First-principles data

hybrid DFT (HSE06) run on trigonal Nb4O15Sr5(01-11) [P-3c1], SrO2 (out of SrO3) termination above O (out of SrO3) and O, from the bulk band edges finished: ionisation energy = 6.24 eV
r²SCAN+rVV10 run on rhombohedral Pb2RaSb2 [R-3m] finished: atomic volume = 37.5 Å³ per atom
r²SCAN with HSE06 band edges run on ilmenite-type zinc metatitanate [R-3], N incorporated on the O sublattice, in the growth that favours it most (remark: further charges may be stable) finished: defect formation energy E^f for a mid-gap Fermi level = 2.17 eV
r²SCAN+U run on LaNi0.75Fe0.25O3 [R-3c], randomly mixed alloy (remark: One of its two starts of the spins gave no result, and may have been far lower, so its energies are only upper limits) finished: average sphere-integrated spin moment magnitude per Ni atom = 1.30 Bohr magnetons, average sphere-integrated spin moment magnitude per Fe atom = 3.68 Bohr magnetons, average sphere-integrated spin moment magnitude per O atom = 0.05 Bohr magnetons
r²SCAN+rVV10 run on B3 magnesium selenide(110), MgSe termination above MgSe finished: Δz of surface Mg (positive away from the slab center) = -0.41 Å, Δz of surface Se (positive away from the slab center) = 0.14 Å
r²SCAN+rVV10 with HSE06 band edges run on RbAgSe4 [P212121], Ag vacancy (remark: From another starting structure this defect rearranged the whole cell, so a lower form exists, its energies are upper limits, and its levels may be wrong) finished: E(+/0) - E_VBM = 0.23 eV, E_CBM - E(+/0) = 1.72 eV, E(0/-) - E_VBM = 0.57 eV, E_CBM - E(0/-) = 1.37 eV
r²SCAN+rVV10 run on orthorhombic F6PaRb [Cmme] finished: ionization potential (IP) of the isolated layer = 9.92 eV, electron affinity of an isolated layer = 5.22 eV, monolayer thickness between outermost atomic centers = 2.51 Å, interlayer distance in the bulk crystal = 5.40 Å, shortest interlayer contact = 2.93 Å
hybrid DFT (HSE06) run on Ba2Al2O5 [Imma], Ti on Al's site, site 4a at 0 0 0 (remark: The perfect crystal gains by a distortion that a defect or a carrier set off in another calculation, so it is probably unstable at 0 K, and these numbers are for the undistorted form) finished: E(+/0) - E_VBM = 2.81 eV, E_CBM - E(+/0) = 1.35 eV, E(0/-) - E_VBM = 4.04 eV, E_CBM - E(0/-) = 0.12 eV
DFT (r2SCAN) run on triclinic AgO14P4V2 [P-1] finished: Js = 0.14 T, spin polarization at EF = 100 %
hybrid DFT (HSE06) run on monoclinic zirconia [P21/c], Si–Ca defect pair (Si_Zr–Ca_Zr) finished: pairing energy ((Ca_Zr–Si_Zr)^2- from Ca_Zr^2- + Si_Zr^0, positive means attraction) = 0.58 eV
hybrid DFT (HSE06) run on trigonal barium zincate [P3121], La incorporated on the Ba sublattice finished: E(+/0) - E_VBM = 3.91 eV, E_CBM - E(+/0) = 0.03 eV
hybrid DFT (HSE06) run on zinc-blende gallium arsenide [F-43m], C–As defect pair (C_As–As_Ga) finished: pairing energy (Fermi level at the valence band maximum, positive means attraction) = 0.52 eV, pairing energy (Fermi level in the middle of the gap, positive means attraction) = 0.33 eV, pairing energy (Fermi level at the conduction band minimum, positive means attraction) = 0.06 eV, pairing energy (neutral defects, positive means attraction) = 1.11 eV
r²SCAN+rVV10 run on hexagonal CoHo6Te2 [P-62m] (remark: 4f levels left out) finished: total DOS at the Fermi energy calculated with SOC = 0.77 per eV per atom
DD-RSH-CAM run on Sn3O4 [P21/c], F on O's site, site 4e at 0.23 0.68 0.5 finished: E(+/-) - E_VBM = 2.28 eV, E_CBM - E(+/-) = 0.63 eV
r²SCAN+U run on monoclinic Cu2Mn3O8(31-1) [C2/m], O termination above MnO2, from the bulk band edges finished: ionisation energy = 6.59 eV
DD-RSH-CAM run on monoclinic BiSb3Se6 [P21/m], Te incorporated on the Sb sublattice, site 2e at 0.35 0.25 0.93 finished: E(+/-) - E_VBM = 0.51 eV, E_CBM - E(+/-) = 0.25 eV
r²SCAN+rVV10 run on orthorhombic germanium disulfide [Fdd2], neutral S-site vacancy, site 16b at 0.09 0.27 0.41, S-rich finished: formation enthalpy = 1.47 eV
DFT (r2SCAN) run on antiperovskite AlCCe3(110), 2 Ce termination above CeAlC finished: work function φ = 2.54 eV
hybrid DFT (HSE06) run on cubic AlCr5Se8(111) [F-43m], half a layer of Cr termination above Cr and 4 Se, from the bulk band edges finished: ionisation energy = 5.21 eV
r²SCAN+rVV10 with HSE06 band edges run on tetragonal CdSe2Zn [P-4m2], Se-on-Cd antisite (remark: further charges may be stable) finished: number of unpaired electrons (q = +2) = 0.00, number of unpaired electrons (q = +1) = 1, number of unpaired electrons (q = 0) = 0.00, number of unpaired electrons (q = -2) = 0.00
DFT (r2SCAN) run on cubic Ge7Ir3(211) [Im-3m], 4 Ge termination above 2 Ge finished: work function φ = 4.89 eV
DFT (r2SCAN) run on Ni3Pt5 [P4/mmm], (100) surface, ending in half a plane of Ni2Pt2 over NiPt3 finished: surface energy per unit area = 2.18 J/m2
DFT (r2SCAN) run on tetragonal praseodymium oxytelluride(101) [I4/mmm], Pr termination above O, from the bulk band edges (remark: 4f levels left out) finished: ionisation energy = 2.94 eV
hybrid DFT (HSE06) run on Sc2GeTe4 [C2/m], (20-1) surface, ending in Te over Sc, from the bulk band edges finished: ionisation energy = 5.03 eV
r²SCAN with HSE06 band edges run on rhombohedral MgSSeZn [R3m], Cr incorporated on the Mg sublattice, in the growth that favours it most finished: defect formation energy E^f for a mid-gap Fermi level = 0.80 eV
DFT (r2SCAN) run on tetragonal MgTiZr2(101) [P4/mmm], half a layer of Ti termination above Zr finished: surface energy per unit area = 1.65 J/m2
DFT (r2SCAN) run on orthorhombic BaCaSn(101) [Pnma], BaSn termination above Ba finished: scalar surface stress ½ Tr f (positive if tensile) = 0.1 N/m
DFT (r2SCAN) run on AuInO2 [R-3m], (11-20) surface, ending in AuInO2 over AuInO2 finished: scalar surface stress ½ Tr f (positive if tensile) = 0.8 N/m
DFT (r2SCAN) run on hexagonal lanthanum oxide [P-3m1], H–Zr defect pair (H_i–Zr_La) finished: pairing energy ((Zr_La–H_i)^2+ from Zr_La^+ + H_i^+, positive means attraction) = 0.38 eV, pairing energy ((Zr_La–H_i)^0 from Zr_La^+ + H_i^-, positive means attraction) = 0.30 eV, pairing energy ((Zr_La–H_i)^2- from Zr_La^- + H_i^-, positive means attraction) = 0.20 eV
DFT (r2SCAN) run on tetragonal Au2Ge2Th(103) [I4/mmm], Au termination above Ge finished: work function φ = 3.99 eV
r²SCAN+rVV10 run on Al0.867Mn0.133Sb [F-43m], randomly mixed alloy finished: mixing enthalpy ΔH_mix = 15.3 meV/atom, Ω (regular solution model) = 0.264 eV per shared site, net spin magnetic moment per atom = 0.27 μB per atom, ρ = 4.33 g/cm³, relative excess volume V^E/V_Vegard = 0.1 %
DFT (r2SCAN) run on orthorhombic Cl5O2U2(100) [Cmmm], 2 Cl termination above U2O2Cl finished: work function φ = 6.32 eV